Calculated properties

Formula	Space group	Case	Functional	Calculated band gap [eV]	observed
PtPb4	Ccce, orthorhombic	constrained to the PtSn4 lattice	revTPSS	0.00	unstrained PtPb4 (tetragonal, related to C16, P4/nbm): band gap = 0 eV (a metal, no gap)